{"formula": "ScMgNiIr", "sg": "F-43m", "xc": "DFT (r2SCAN)", "volume [Å³/atom]": 15.2}
{"formula": "NbCo₂B₂", "sg": "I4/mmm", "xc": "DFT (r2SCAN)", "plasma frequency [eV]": 5.44, "rms Fermi velocity [×10⁵ m/s]": 4.46, "resistivity times mean free path [×10⁻¹⁶ Ω m²]": 8.03, "lowest plasma frequency [eV]": 4.40, "highest plasma frequency [eV]": 7.08, "resistivity times mean free path along best axis [×10⁻¹⁶ Ω m²]": 5.29}
{"formula": "BaRh₂In", "sg": "P6₃/mmc", "xc": "DFT (r2SCAN)", "mean interband ε2 from 800 to 2500 nm": 20}
{"formula": "Sc4CuAl12", "sg": "Im-3m", "xc": "DFT (r2SCAN)", "mean Bader charge (Sc) [e]": 1.33, "mean Bader charge (Cu) [e]": -2.72, "mean Bader charge (Al) [e]": -0.22}
{"formula": "SrNiRh₂Ga₄", "sg": "R3̄m", "xc": "DFT (r2SCAN)", "plasma frequency [eV]": 4.34, "rms Fermi velocity [×10⁵ m/s]": 5.51, "resistivity times mean free path [×10⁻¹⁶ Ω m²]": 16.9, "lowest plasma frequency [eV]": 1.64, "highest plasma frequency [eV]": 5.19, "resistivity times mean free path along best axis [×10⁻¹⁶ Ω m²]": 12.4}
{"formula": "ZrNiRhZn", "sg": "F4̄3m", "xc": "DFT (r2SCAN)", "states at the Fermi level [per eV per atom]": 0.70}
{"formula": "Ba₂AgGaN", "sg": "P2₁/m", "xc": "hybrid DFT (HSE06)", "calculated band gap [eV]": 0.00}
{"formula": "BaCeO2Cl", "sg": "P4mm", "xc": "r2SCAN+U", "electron density of states mass [m_e]": 0.42, "effective density of conduction states at 300 K [per cm³]": 6.8e+18, "distance to the next conduction band of its spin [eV]": 1.17, "distance to the conduction bottom of the other spin [eV]": 0.12, "hole density of states mass [m_e]": 25, "effective density of valence states at 300 K [per cm³]": 3.2e+21}